r²SCAN run on Pca2₁ HfO2 with In on 6.25% and Ta on 6.25% of the cation sites, zero stress, single Hf28In2Ta2O64 SQS cell, homogeneous polarization switching with polar and spacer layers interchanged (remark: the same calculation in r2SCAN+rVV10 missed its lab check; real films switch at far lower fields) finished: Ec,int from the path's maximum slope, forward direction = 17.8 MV/cm, intrinsic coercive field from max. dE/dP along the path, backward switching = 19.7 MV/cm
rev-vdW-DF2 run on α-cristobalite SiO2(101) surface with 4.9 single silanol groups per nm², band of the antisymmetric C-H stretch of CH3 bonded to N (the lower in wavenumber of 2 such; 5 modes per cell) at the reacting site after the step O-H* + HfCp(NMe2)3 → O-Hf(C5H5)(NMe2)2* + HNMe2, supercell cross-section 1.6 nm² (remark: not checked against measurements; the product may have lower forms) finished: IIR per cell (E ⊥ surface) = 42 km/mol
a mean-field microkinetic model on rev-vdW-DF2 (worse than guessing on published processes) run on thermal ALD of RuAl on Al-terminated RuAl(100) from Ru(EtCp)2, then AlH3(N(CH3)3), doses: 10 Pa for 2 s then 100 Pa for 10 s, with 5 s purges (remark: this model missed its lab check; depends on steps whose barriers are unknown; the model has no sink for the precursor's carbon, so any that stays limits growth; no growth of RuAl; that may be false, as this functional puts deposition too far uphill; not yet steady) finished: net areal density of Al atoms added per cycle at 100 °C = 0.0068 atoms/nm², net areal density of Ru atoms added per cycle at 100 °C = 0.00 atoms/nm²
optB88-vdW//rev-vdW-DF2 run on the reaction CHCHC(O)CHC* → CCHC(O)CHC* + H* on Ru(0001) (remark: the same calculation in rev-vdW-DF2 missed its lab check) finished: activation energy (Ea) relative to the adsorbed reactant state = 0.30 eV
r2SCAN+rVV10 run on Cu_Pt in free-standing monolayer 1T-PtSe2 (remark: such values missed their lab check) finished: (1+/0) donor level above the valence band = -0.09 eV, (1+/0) donor level below the conduction band = 1.66 eV, defect level ε(+1/0) with respect to the vacuum level = -6.04 eV, (0/1-) acceptor level above the valence band = 0.94 eV, (0/1-) acceptor level below the conduction band = 0.63 eV, defect level ε(0/-1) with respect to the vacuum level = -5.01 eV
HSE06-D3(BJ)//r2SCAN+rVV10 run on (0001)-oriented α-Al2O3 with a hydroxylated surface, 15.3 bridge-bonded OH per nm², reaction O-H* + Hf(NEt2)4 → O-Hf(NEt2)3* + HNEt2 (first ligand exchange), periodic surface cell, 1.37 nm² (remark: r2SCAN+rVV10 missed its lab check on barriers; a higher saddle may lie on the way) finished: Ea (relative to the adsorbed state) = 0.75 eV, ΔE‡ measured from the infinitely separated reactants = -0.61 eV, activation energy of the reverse reaction starting from the adsorbed products = 0.02 eV
HISS run on an O vacancy near the interface of amorphous ZrO2 on amorphous Al2O3, 0.9 Å into the amorphous Al2O3 from interface 1, at a site bonded to 2 Al + 1 Zr, Fermi level at the VBM of amorphous ZrO2, against O2 molecules (remark: one site in one model; includes a wider rearrangement of the stack; not converged with the cell's size; not checked against measurements) finished: ΔHf (q = +1) = 2.33 eV, ΔHf (q = 0) = 6.64 eV
HSE06 on r2SCAN geometries run on a-InGaZnO (In:Ga:Zn = 1:1:4), Zn atom (bonded to 4 O at 1.94 to 2.11 Å), defect-free quenched configuration #2 (remark: such values missed their lab check; a learned potential made the glass) finished: ⁶⁷Zn quadrupole coupling C_Q (eQV_zz/h) = -22.5 MHz
HSE06 (partly with r2SCAN force constants) + T-matrix and Boltzmann transport run on 4H-CSi [No. 186], point defect Nb_C, off-center Nb_C at the k site of the 4H polytype, +2 charge state with 1 unpaired electron, without free-carrier scattering, isotropic average (remark: the same calculation in r2SCAN missed its lab check on dopants that give free carriers; the defect's scattering is probably a little low; leaves out scattering by the defect's spin or reorientation; from a small supercell, whose images affect the defect strongly) finished: lattice contribution to the thermal conductivity at 300 K with 1 × 10¹⁷ defects per cm³ = 466 W/m·K, κ_lat(300 K) at a defect concentration of 1×10¹⁸ cm⁻³ = 431 W/m·K, κ_lat(300 K) at a defect concentration of 1×10¹⁹ cm⁻³ = 304 W/m·K, κ_latt(300 K) at a defect concentration of 1×10²⁰ cm⁻³ = 141 W/m·K
r2SCAN-D4//ωB97X-D3(BJ) run on the gas-phase dissociation Te(OEt)2 → Te(OEt) + OEt (remark: not checked against measurements; a structure keeps a stray imaginary mode) finished: ΔE_diss(0 K) = 2.16 eV
r2SCAN with semicore states run on amorphous InGaZnO4 cooled from the melt at 270 K/ps, O atom (bonded to 1 In, 1 Ga and 1 Zn at 1.83 to 2.11 Å), defect-free quenched configuration #1 (remark: such values missed their lab check; a learned potential made the glass) finished: NQCC C_Q for ¹⁷O = 5.12 MHz
CCSD(T)//ωB97X-D3(BJ) run on the gas-phase silylation AlCl3 + SiH4 → Al(SiH3)Cl2 + HCl (remark: not checked against measurements) finished: enthalpy of the singlet transition state relative to the separated reactants at 298 K = 167.7 kJ mol⁻¹
r2SCAN+rVV10//rev-vdW-DF2 run on cyclo[C(CH2CH3)CH2CH2CH2CH2]* to cyclo[C(CH2CH3)CH2CH2CH2CH]* + H* over Ru/Si-terminated CsCl-type RuSi(110) (remark: the same calculation in rev-vdW-DF2 missed its lab check) finished: activation energy (Ea) relative to the adsorbed reactant state = 0.35 eV
r²SCAN run on a-InGaZnO (In:Ga:Zn = 5:1:3), In atom (bonded to 5 O; 2.60 Å from the defect) at interstitial H (charge +1; as a hydroxyl; nearest metals In at 2.6 Å, Zn at 2.6 Å, In at 2.6 Å, In at 2.6 Å and In at 2.7 Å) (remark: such values missed their lab check, which had only other elements; a learned potential made the glass) finished: C_Q(¹¹⁵In) = -180 MHz, quadrupolar asymmetry parameter ηQ = 0.89
r2SCAN + one-dimensional multiphonon theory with HSE06 coupling run on monoclinic HfO2, point defect As_O, 3-fold Hf-coordinated O site, mean distance 2.08 Å, total magnetic moment 0 μB for q = +3 and 1 μB for q = +2, metastable configuration for q = +3 (remark: it has rearranged away from the named sites; one charge is never the lowest (negative U); other routes probably dominate; depends on where the coupling is taken; such values missed their lab check badly, and real capture can be far faster) finished: electron capture cross section by direct multiphonon emission at 300 K for the defect in charge state +3 = 1.1e-16 cm²
ωB97M-V without VV10//ωB97X-D3(BJ) run on gaseous PtCp(OH), name: (cyclopentadienyl)(hydroxo)platinum (remark: not checked against measurements) finished: isotropic static electronic polarizability = 13.8 Å3
r²SCAN run on a-InGaZnO (In:Ga:Zn = 3:1:2), O atom (bonded to 3 In; to 3 In and 1 Zn without the defect; 2.11 Å from the defect) at an O vacancy holding one H (charge -1; as H on metal; the missing O was bonded to 2 In, 1 Ga and 1 Zn; nearest metals Zn at 1.9 Å, Ga at 2.0 Å, In at 2.1 Å, In at 2.4 Å and Ga at 3.4 Å) (remark: such values missed their lab check; a learned potential made the glass; it may ionize in a larger cell; metals trap two of the electrons, and in HSE06 such forms are almost never as stable as charge +1) finished: NQCC C_Q for ¹⁷O = 3.07 MHz, quadrupolar asymmetry parameter ηQ = 0.71
B3LYP-D4/C-PCM run on the first intermediate in the aqueous cleavage of the Si-O bond of Si(OH)3-OSi(OH)3 (a cluster model of SiO2) by H2SO4, 3 further explicit waters, etchant at 1 mol/L, its parts already together, associative path; at this point: adduct finished: distance between the central Si and the leaving O = 1.652 Å
r2SCAN+rVV10//rev-vdW-DF2 run on solid Nb(acac)(OMe)4, molecular crystal, space group Pbca, 8 formula units per primitive cell, hypothetical packing copied from the Ta analogue (remark: the same calculation in rev-vdW-DF2 missed its lab check on differences between like compounds) finished: ΔE_sub (static, no vibrations) = 135.7 kJ mol⁻¹, subl. enthalpy (298 K, ΔE_static − 2RT approximation) = 130.7 kJ mol⁻¹
ωB97M-V//r2SCAN+rVV10 run on amorphous-phase AlF3, reaction Al(hfac)3* → Al vacancy + Al(hfac)3(g) at a top Al atom (originally bonded to 5 F), 1.39 nm^2 surface supercell (remark: not checked against measurements; a state may be metastable; crowded by its periodic images; one site of one small amorphous model) finished: E_des(etch product) = 2.75 eV
r2SCAN with a full core hole run on a-InGaZnO (In:Ga:Zn = 2:1:1), O atom (neighbours Ga at 2.01 Å (which has 5 O), In at 2.03 Å (4 O), In at 2.27 Å (5 O), In at 2.27 Å (5 O); 2.59 Å from the defect) at an O vacancy (charge 0; the missing O was bonded to 4 In; nearest metals In at 1.7 Å, In at 1.9 Å, In at 2.4 Å, In at 2.7 Å and In at 3.6 Å) (remark: such values missed their lab check; a learned potential made the glass) finished: defect-induced shift of the same atom's O K-edge onset = -0.40 eV, O K-edge XAS centroid shift vs. the same atom in the defect-free structure = -0.22 eV
r2SCAN+rVV10 run on diamond(111), with one H on each top C atom, reaction C-H* + SiMe3(NMe2) → C-SiMe3* + HNMe2 (ligand exchange on a hydrogen-ended surface), 0.88 nm² cell (remark: a structure isn't fully relaxed) finished: d(H–N) at the TS (bond formed) = 1.02 Å, d(Si–C) at the TS (bond formed) = 3.35 Å, d(C–H) at the TS (bond cleaved) = 2.77 Å, d(Si–N) at the TS (bond cleaved) = 2.26 Å, νi(TS), lower bound = 49 cm^-1
binary-encounter-Bethe (BEB) theory on Hartree-Fock orbitals with an ωB97M-V threshold run on gaseous SO2I2, name: diiododioxosulfur (remark: not checked against measurements) finished: k_ion (Maxwellian electrons, kBT = 2 eV) = 3.8e-16 m³/s, k_ion (Maxwellian electrons, kBT = 3 eV) = 3.2e-15 m³/s, k_ion (Maxwellian electrons, kBT = 5 eV) = 2.1e-14 m³/s, k_ion (Maxwellian electrons, kBT = 10 eV) = 1e-13 m³/s
r²SCAN run on bixbyite In2O3, Sn_In–O_i center, charge +1, on the In site with 6 O at 2.13 to 2.23 Å, atom: In with 7 O at 2.15 to 2.23 Å, 2.2 Å from the defect finished: net Bader charge on In in the ground state = 1.98 e, change in In Bader charge relative to the perfect crystal = 0.05 e
LC-ωPBE-D3(BJ)/SMD//B3LYP-D4 run on rupture of the Ge–H bond of the Ge model cluster GeH(GeH3)2–H by NH3(aq), 3 extra explicit H2O, [etchant] = 1 M, direct route, no adduct (remark: this method missed its lab check) finished: ΔG of the reactant complex vs. separated reactants (25 °C) = 25.2 kJ mol⁻¹, Gibbs free energy of the intermediate (bond cleaved, new group on the central atom) relative to the separated reactants at 25 °C = 164.6 kJ mol⁻¹, ΔG(TS2, 2 H transfers) vs. separated reactants at 25 °C = 172.6 kJ mol⁻¹, ΔGPC relative to isolated reactants (T = 25 °C) = 50.4 kJ mol⁻¹
r2SCAN + Kubo-Greenwood on PBEsol geometries run on NW2 [No. 141], vacancies created by randomly removing W atoms, 12.0 defects per 100 lattice sites, i.e. 18% of the W sublattice, static lattice, directionally averaged (remark: not checked against measurements) finished: residual (zero-temperature) resistivity = 201 μΩ cm, ρ_res/c (c = defect concentration) = 17 μΩ cm per % of sites
scalar-relativistic r2SCAN run on pair of neutral Rb and Sn atoms in vacuum, unrestricted formalism, lowest electronic state obtained finished: number of unpaired electrons (nα − nβ) at r = 0.7 Å = 3, number of unpaired electrons (nα − nβ) at r = 0.8 Å = 1, number of unpaired electrons (nα − nβ) at r = 0.9 Å = 1, number of unpaired electrons (nα − nβ) at r = 1 Å = 1, number of unpaired electrons (nα − nβ) at r = 1.1 Å = 1, number of unpaired electrons (nα − nβ) at r = 1.2 Å = 1
r2SCAN+rVV10 run on W(110) (clean surface), reaction BuNH2 → C4H10N* + H* (by C-H scission; BuNH2 = butylamine), simulation cell cross-section 1.13 nm² finished: Bader charge of the reacting W atom at the transition state = 0.25 e, Bader charge of the reacting C atom at the transition state = -0.20 e, Bader charge of the reacting H atom at the transition state = -0.17 e
HSE06 run on P21/c-phase Hf0.25Zr0.75O2 with an uncompensated oxygen-vacancy concentration of 1.56% of oxygen sites, relaxed lattice parameters and positions (zero stress), one Zr24Hf8O63 SQS, no configurational averaging (remark: not checked against measurements) finished: computed VBM–CBM gap (counting any defect levels) = 2.28 eV
ωB97M-V//ωB97X-D3(BJ) run on gaseous Ga(NMe2)3, name: tris(dimethylamido)gallium finished: N(2p) character of the hole left by vertical ionisation = 76 %, H(1s) character of the hole left by vertical ionisation = 18 %, RMS radius of the orbital vacated by vertical ionization = 2.0 Å
scalar-relativistic MP2 run on pair of neutral Ti and Tl atoms in vacuum, head-on approach along the lowest potential curve found, at the stated c.m. energy (remark: not checked against measurements; lacks spin-orbit coupling, which matters here) finished: internuclear separation at closest approach for E = 1 eV = 2.133 Å, internuclear separation at closest approach for E = 3 eV = 2.015 Å, internuclear separation at closest approach for E = 10 eV = 1.746 Å, internuclear separation at closest approach for E = 30 eV = 1.455 Å, internuclear separation at closest approach for E = 100 eV = 1.145 Å
PBE0-D3(BJ)/SMD//B3LYP-D4 run on Ge–Sn bond cleavage in GeF3-SnH3 (a cluster model of GeSn) by HF in aqueous solution, associative attack at 1 molar etchant, with 3 more water molecules included explicitly (remark: this method missed its lab check; no saddle was found, so a constrained structure stands in for it; in ωB97M-V/SMD it lies below a neighboring minimum, so is no barrier from that side) finished: activation free energy from the separated reactants to the first transition state (Ge–O bond formation) at 25 °C = 32.5 kJ mol⁻¹